DFT results

Q: What does HSE06+D3 give for B₂Cl₃I₃ (P6̄) (under 1 GPa) (remark: without LO-TO splitting)?
A: The highest Γ-point phonon frequency is 949 1/cm.

Q: What does MACE-MPA-0 (machine-learned potential) give for Zn3CdO4 (Pmmm) (remark: without LO-TO splitting)?
A: The highest Γ-point phonon frequency is 497 1/cm.

Task: estimate the HSE06 result for Mg₂Cd₃Se₅ (R3̄m) (+5.4% [11̄00]/[112̄0] shear strain) (remark: without LO-TO splitting).
Answer: highest Γ-point phonon frequency 303 1/cm

Q: What does PET-OMAD-S (machine-learned potential) give for Ga2AlSbTe3 (Cm) (remark: without LO-TO splitting)?
A: The highest Γ-point phonon frequency is 356 1/cm.

Task: estimate the PET-OMat-S (machine-learned potential) result for K2Ta2SeS3 (P3m1) (remark: without LO-TO splitting).
Answer: highest Γ-point phonon frequency 375 1/cm

Task: estimate the PET-OMAD-S (machine-learned potential) result for BaCaZnAg (Amm2) (remark: without LO-TO splitting).
Answer: highest Γ-point phonon frequency 149 1/cm

Q: What does r²SCAN give for Ba₃Sr (Cmmm) (remark: without LO-TO splitting)?
A: The highest Γ-point phonon frequency is 81 1/cm.

Q: What does PET-OMAD-S (machine-learned potential) give for In₃AlNSb₃ (Amm2) (+1.5% [010]/[001] shear strain) (remark: without LO-TO splitting)?
A: The highest Γ-point phonon frequency is 446 1/cm.

Task: estimate the PBEsol result for InZnAs₂ (P2/m) (remark: without LO-TO splitting).
Answer: highest Γ-point phonon frequency 207 1/cm

Task: estimate the r²SCAN result for InSbTeO₆ (P312) (remark: without LO-TO splitting).
Answer: highest Γ-point phonon frequency 665 1/cm

Task: estimate the PBEsol result for Pd3Al (Pm-3m) (on the lattice of Pd3In) (remark: without LO-TO splitting).
Answer: highest Γ-point phonon frequency 187 1/cm

Task: estimate the MACE-MPA-0+D3(BJ) (machine-learned potential) result for Tl3Ga3SeS2Te3 (P1) (remark: without LO-TO splitting).
Answer: highest Γ-point phonon frequency 308 1/cm

Q: What does MACE-MPA-0 (machine-learned potential) give for Nb₂Ru₃Co (R3̄m) (remark: without LO-TO splitting)?
A: The highest Γ-point phonon frequency is 273 1/cm.

Task: estimate the r²SCAN result for YAlSn (P6̄m2) (cell parameters taken from LaAlSn) (remark: without LO-TO splitting).
Answer: highest Γ-point phonon frequency 302 1/cm

Task: estimate the r²SCAN result for NbAu₅ (Cmmm) (under uniaxial strain of -1.6% in the [001] direction) (remark: without LO-TO splitting).
Answer: highest Γ-point phonon frequency 166 1/cm

Task: estimate the HSE06 result for HgV₂O₆ (C2/m) (remark: without LO-TO splitting).
Answer: highest Γ-point phonon frequency 1045 1/cm

Q: What does PET-OMAD-S (machine-learned potential) give for TiCuB (Cmcm) (remark: without LO-TO splitting)?
A: The highest Γ-point phonon frequency is 850 1/cm.

Q: What does r²SCAN give for Mg₂La₂Ag₃AuAl₂ (C2) (remark: without LO-TO splitting)?
A: The highest Γ-point phonon frequency is 271 1/cm.

Task: estimate the r²SCAN result for B19 WIr (Pmma) (+1.5% (100) biaxial strain, out-of-plane dimension fixed) (remark: without LO-TO splitting).
Answer: highest Γ-point phonon frequency 170 1/cm

Task: estimate the PET-MAD-S 1.6 (machine-learned potential) result for HfVN₂ (P6̄) (remark: without LO-TO splitting).
Answer: highest Γ-point phonon frequency 720 1/cm

Q: What does HSE06 give for AgInTe₂O₈ (C2/m) (remark: without LO-TO splitting)?
A: The highest Γ-point phonon frequency is 876 1/cm.

Q: What does LDA give for CuAu-type NbIr (remark: without LO-TO splitting)?
A: The highest Γ-point phonon frequency is 212 1/cm.

Q: What does GFN1-xTB (tight binding) give for In₃BP₄ (P4̄m2) (remark: without LO-TO splitting)?
A: The highest Γ-point phonon frequency is 557 1/cm.

Q: What does r²SCAN give for SrCaMg₄Ga₂Sn₂ (Amm2) (remark: without LO-TO splitting)?
A: The highest Γ-point phonon frequency is 269 1/cm.